{"formula": "BaNiO2", "sg": "Cmcm", "case": "+0.8% biaxial strain in the (100) plane", "xc": "DFT (PBEsol)", "energy relative to the unstrained cell [meV/atom]": 0.978, "mean in-plane stress, positive in tension [GPa]": 1.472}
{"formula": "SrGaSiH", "sg": "P3m1", "case": "-2.4% biaxial strain in the (10-10) plane", "xc": "PBEsol+D3", "energy relative to the unstrained cell [meV/atom]": 7.798, "mean in-plane stress, positive in tension [GPa]": -3.028}
{"formula": "L12 FePd3", "case": "-2.4% uniaxial strain along [110]", "xc": "PET-OMat-S (machine-learned potential)", "energy relative to the unstrained cell [meV/atom]": 5.249, "uniaxial stress, positive in tension [GPa]": -4.996}
{"formula": "V", "sg": "Im-3m", "case": "+2.25% uniaxial strain along [111]", "xc": "MEAM (force field)", "energy relative to the unstrained cell [meV/atom]": 2.757, "uniaxial stress, positive in tension [GPa]": 2.882}